DFT results

Pd (palladium) (Fm-3m), point defect N_{i}, NH3 and H2 partial pressures of 1 bar each, compound formation neglected
functional: r²SCAN
remark: this method missed its lab check on heats of solution; run without spin, though r2SCAN would give the crystal moments
common logarithm of the equilibrium N-to-host atom ratio in solid solution at 100 °C: -24.8
common logarithm of the equilibrium N-to-host atom ratio in solid solution at 400 °C: -13.0
common logarithm of the equilibrium N-to-host atom ratio in solid solution at 800 °C: -7.3

Pt (platinum) (Fm-3m), bound vacancy–nitrogen pair, vacancies in thermal equilibrium, N2 partial pressure of 1 bar, neglecting compound formation
functional: RPBE on rescaled r²SCAN geometries
remark: not checked against measurements; run without spin, though r2SCAN would give the crystal moments; a site further from the vacancy may bind it more
common logarithm of the equilibrium N-to-host atom ratio in solid solution at 100 °C: -40.7
common logarithm of the equilibrium N-to-host atom ratio in solid solution at 400 °C: -24.0
common logarithm of the equilibrium N-to-host atom ratio in solid solution at 800 °C: -16.3

Ru (ruthenium metal) (P63/mmc), point defect N_{i}, in equilibrium with N2 at 1 bar, compound phases excluded
functional: PBEsol on rescaled r²SCAN geometries
remark: the same calculation in r2SCAN missed its lab check on heats of solution
common logarithm of the equilibrium N-to-host atom ratio in solid solution at 100 °C: -25.8
common logarithm of the equilibrium N-to-host atom ratio in solid solution at 400 °C: -16.3
common logarithm of the equilibrium N-to-host atom ratio in solid solution at 800 °C: -11.8

TaC (tantalum monocarbide) (Fm-3m), point defect N_{i}, NH3 and H2 partial pressures of 1 bar each, compound formation neglected
functional: RPBE on rescaled r²SCAN geometries
remark: not checked against measurements
common logarithm of the equilibrium N-to-host atom ratio in solid solution at 100 °C: -63.4
common logarithm of the equilibrium N-to-host atom ratio in solid solution at 400 °C: -34.5
common logarithm of the equilibrium N-to-host atom ratio in solid solution at 800 °C: -20.9

Mo (Im-3m), interstitial N, under 1 bar each of NH3 and H2, if no compound forms
functional: PBEsol on rescaled r²SCAN geometries
remark: the same calculation in r2SCAN missed its lab check on heats of solution
common logarithm of the equilibrium N-to-host atom ratio in solid solution at 100 °C: -14.5
common logarithm of the equilibrium N-to-host atom ratio in solid solution at 400 °C: -7.2
common logarithm of the equilibrium N-to-host atom ratio in solid solution at 800 °C: -3.6

Pd2Si (dipalladium silicide) (P-62m), point defect N_{i}, in equilibrium with N2 at 1 bar, compound phases excluded
functional: r²SCAN
remark: not checked against measurements
common logarithm of the equilibrium N-to-host atom ratio in solid solution at 100 °C: -30.7
common logarithm of the equilibrium N-to-host atom ratio in solid solution at 400 °C: -19.0
common logarithm of the equilibrium N-to-host atom ratio in solid solution at 800 °C: -13.5

Ir (iridium) (Fm-3m), bound vacancy–nitrogen pair, equilibrium vacancies, 1 bar NH3 + 1 bar H2, compound formation excluded
functional: RPBE on rescaled r²SCAN geometries
remark: not checked against measurements
common logarithm of the equilibrium N-to-host atom ratio in solid solution at 100 °C: -56.7
common logarithm of the equilibrium N-to-host atom ratio in solid solution at 400 °C: -30.5
common logarithm of the equilibrium N-to-host atom ratio in solid solution at 800 °C: -18.1

Ti (titanium) (P63/mmc), point defect N_{i}, in equilibrium with N2 at 1 bar, compound phases excluded
functional: RPBE on rescaled r²SCAN geometries
remark: the same calculation in r2SCAN missed its lab check on heats of solution; beyond the dilute limit, so only a formal value
common logarithm of the equilibrium N-to-host atom ratio in solid solution at 100 °C: 41.1
common logarithm of the equilibrium N-to-host atom ratio in solid solution at 400 °C: 20.8
common logarithm of the equilibrium N-to-host atom ratio in solid solution at 800 °C: 11.4

PtAl2 (platinum dialuminide) (Fm-3m), point defect N_{i}, in equilibrium with N2 at 1 bar, compound phases excluded
functional: r²SCAN+rVV10 on rescaled r²SCAN geometries
remark: not checked against measurements; a lower, broken-up form of the interstitial isn't counted
common logarithm of the equilibrium N-to-host atom ratio in solid solution at 100 °C: -18.9
common logarithm of the equilibrium N-to-host atom ratio in solid solution at 400 °C: -12.3
common logarithm of the equilibrium N-to-host atom ratio in solid solution at 800 °C: -9.1

Al (Fm-3m), interstitial N, under 1 bar of N2, if no compound forms
functional: PBEsol on rescaled r²SCAN geometries
remark: the same calculation in r2SCAN missed its lab check on heats of solution; beyond the dilute limit, so only a formal value
common logarithm of the equilibrium N-to-host atom ratio in solid solution at 100 °C: 7.4
common logarithm of the equilibrium N-to-host atom ratio in solid solution at 400 °C: 2.2
common logarithm of the equilibrium N-to-host atom ratio in solid solution at 800 °C: -0.2

Al3Sc (scandium trialuminide) (Pm-3m), point defect N_{i}, NH3 and H2 partial pressures of 1 bar each, compound formation neglected
functional: RPBE on rescaled r²SCAN geometries
remark: not checked against measurements
common logarithm of the equilibrium N-to-host atom ratio in solid solution at 100 °C: -4.0

CuAl2 (copper dialuminide) (I4/mcm), point defect N_{i}, in equilibrium with N2 at 1 bar, compound phases excluded
functional: r²SCAN+rVV10 on rescaled r²SCAN geometries
remark: not checked against measurements; beyond the dilute limit, so only a formal value
common logarithm of the equilibrium N-to-host atom ratio in solid solution at 100 °C: 15.9
common logarithm of the equilibrium N-to-host atom ratio in solid solution at 400 °C: 6.6
common logarithm of the equilibrium N-to-host atom ratio in solid solution at 800 °C: 2.3

TiAl3 (titanium trialuminide) (I4/mmm), point defect N_{i}, in equilibrium with N2 at 1 bar, compound phases excluded
functional: PBEsol on rescaled r²SCAN geometries
remark: not checked against measurements; beyond the dilute limit, so only a formal value
common logarithm of the equilibrium N-to-host atom ratio in solid solution at 100 °C: 10.1
common logarithm of the equilibrium N-to-host atom ratio in solid solution at 400 °C: 3.6
common logarithm of the equilibrium N-to-host atom ratio in solid solution at 800 °C: 0.6

IrSi (iridium monosilicide) (Pnma), point defect N_{i}, in equilibrium with N2 at 1 bar, compound phases excluded
functional: RPBE on rescaled r²SCAN geometries
remark: not checked against measurements
common logarithm of the equilibrium N-to-host atom ratio in solid solution at 100 °C: -33.7
common logarithm of the equilibrium N-to-host atom ratio in solid solution at 400 °C: -20.9
common logarithm of the equilibrium N-to-host atom ratio in solid solution at 800 °C: -14.9

Zr (P63/mmc), interstitial N, under 1 bar each of NH3 and H2, if no compound forms
functional: PBEsol on rescaled r²SCAN geometries
remark: the same calculation in r2SCAN missed its lab check on heats of solution; beyond the dilute limit, so only a formal value
common logarithm of the equilibrium N-to-host atom ratio in solid solution at 100 °C: 43.7
common logarithm of the equilibrium N-to-host atom ratio in solid solution at 400 °C: 24.8
common logarithm of the equilibrium N-to-host atom ratio in solid solution at 800 °C: 16.3

OsAl (Pm-3m), interstitial N, under 1 bar each of NH3 and H2, if no compound forms
functional: r²SCAN+rVV10 on rescaled r²SCAN geometries
remark: not checked against measurements
common logarithm of the equilibrium N-to-host atom ratio in solid solution at 100 °C: -19.9
common logarithm of the equilibrium N-to-host atom ratio in solid solution at 400 °C: -10.4
common logarithm of the equilibrium N-to-host atom ratio in solid solution at 800 °C: -5.9

Ni (nickel) (Fm-3m), bound vacancy–nitrogen pair, ferromagnetic state, vacancies in thermal equilibrium, NH3 and H2 partial pressures both 1 bar, provided no compound forms
functional: RPBE
remark: not checked against measurements
common logarithm of the equilibrium N-to-host atom ratio in solid solution at 100 °C: -33.0
common logarithm of the equilibrium N-to-host atom ratio in solid solution at 400 °C: -17.4
common logarithm of the equilibrium N-to-host atom ratio in solid solution at 800 °C: -10.0

V (vanadium metal) (Im-3m), point defect N_{i}, in equilibrium with N2 at 1 bar, compound phases excluded
functional: RPBE on rescaled r²SCAN geometries
remark: the same calculation in r2SCAN missed its lab check on heats of solution; run without spin, though r2SCAN would give the crystal moments; beyond the dilute limit, so only a formal value
common logarithm of the equilibrium N-to-host atom ratio in solid solution at 100 °C: 28.9
common logarithm of the equilibrium N-to-host atom ratio in solid solution at 400 °C: 14.2
common logarithm of the equilibrium N-to-host atom ratio in solid solution at 800 °C: 7.4

Fe (Im-3m), interstitial N, ferromagnetic, under 1 bar each of NH3 and H2, if no compound forms
functional: r²SCAN on rescaled RPBE geometries
remark: the same calculation in RPBE missed its lab check on heats of solution; this functional tends to overestimate metals' moments
common logarithm of the equilibrium N-to-host atom ratio in solid solution at 100 °C: -3.0

NiSi (Pnma), interstitial N, under 1 bar of N2, if no compound forms
functional: RPBE on rescaled r²SCAN geometries
remark: not checked against measurements
common logarithm of the equilibrium N-to-host atom ratio in solid solution at 100 °C: -35.2
common logarithm of the equilibrium N-to-host atom ratio in solid solution at 400 °C: -21.7
common logarithm of the equilibrium N-to-host atom ratio in solid solution at 800 °C: -15.4

Ni3Si (trinickel silicide) (Pm-3m), point defect N_{i}, in equilibrium with N2 at 1 bar, compound phases excluded
functional: RPBE on rescaled r²SCAN geometries
remark: not checked against measurements
common logarithm of the equilibrium N-to-host atom ratio in solid solution at 100 °C: -35.9
common logarithm of the equilibrium N-to-host atom ratio in solid solution at 400 °C: -22.3
common logarithm of the equilibrium N-to-host atom ratio in solid solution at 800 °C: -16.0

Al3Ru2 (I4/mmm), point defect N_{i}, in equilibrium with N2 at 1 bar, compound phases excluded
functional: RPBE on rescaled r²SCAN geometries
remark: not checked against measurements
common logarithm of the equilibrium N-to-host atom ratio in solid solution at 100 °C: -17.3
common logarithm of the equilibrium N-to-host atom ratio in solid solution at 400 °C: -11.8
common logarithm of the equilibrium N-to-host atom ratio in solid solution at 800 °C: -9.2

Cu (copper) (Fm-3m), point defect N_{i}, NH3 and H2 partial pressures of 1 bar each, compound formation neglected
functional: RPBE on rescaled r²SCAN geometries
remark: the same calculation in r2SCAN missed its lab check on heats of solution
common logarithm of the equilibrium N-to-host atom ratio in solid solution at 100 °C: -37.4
common logarithm of the equilibrium N-to-host atom ratio in solid solution at 400 °C: -20.2
common logarithm of the equilibrium N-to-host atom ratio in solid solution at 800 °C: -12.0

Rh (metallic rhodium) (Fm-3m), point defect N_{i}, in equilibrium with N2 at 1 bar, compound phases excluded
functional: PBEsol on rescaled r²SCAN geometries
remark: the same calculation in r2SCAN missed its lab check on heats of solution
common logarithm of the equilibrium N-to-host atom ratio in solid solution at 100 °C: -25.2
common logarithm of the equilibrium N-to-host atom ratio in solid solution at 400 °C: -15.9
common logarithm of the equilibrium N-to-host atom ratio in solid solution at 800 °C: -11.5

Nb (niobium metal) (Im-3m), bound vacancy–nitrogen pair, equilibrium vacancies, 1 bar NH3 + 1 bar H2, compound formation excluded
functional: PBEsol on rescaled r²SCAN geometries
remark: not checked against measurements; beyond the dilute limit, so only a formal value
common logarithm of the equilibrium N-to-host atom ratio in solid solution at 800 °C: -0.7

Hf (P63/mmc), N trapped at a vacancy, vacancies in equilibrium, under 1 bar each of NH3 and H2, if no compound forms
functional: RPBE on rescaled r²SCAN geometries
remark: not checked against measurements; a site further from the vacancy may bind it more; beyond the dilute limit, so only a formal value
common logarithm of the equilibrium N-to-host atom ratio in solid solution at 100 °C: 5.4
common logarithm of the equilibrium N-to-host atom ratio in solid solution at 400 °C: 4.0
common logarithm of the equilibrium N-to-host atom ratio in solid solution at 800 °C: 3.5

Co (cobalt metal) (P63/mmc), bound vacancy–nitrogen pair, FM, with equilibrium vacancies, at 1 bar N2, compound formation neglected
functional: RPBE
remark: not checked against measurements
common logarithm of the equilibrium N-to-host atom ratio in solid solution at 100 °C: -33.5
common logarithm of the equilibrium N-to-host atom ratio in solid solution at 400 °C: -20.2
common logarithm of the equilibrium N-to-host atom ratio in solid solution at 800 °C: -14.0

TiSi (titanium monosilicide) (Pnma), point defect N_{i}, NH3 and H2 partial pressures of 1 bar each, compound formation neglected
functional: r²SCAN+rVV10 on rescaled r²SCAN geometries
remark: not checked against measurements
common logarithm of the equilibrium N-to-host atom ratio in solid solution at 100 °C: -13.2
common logarithm of the equilibrium N-to-host atom ratio in solid solution at 400 °C: -6.7
common logarithm of the equilibrium N-to-host atom ratio in solid solution at 800 °C: -3.5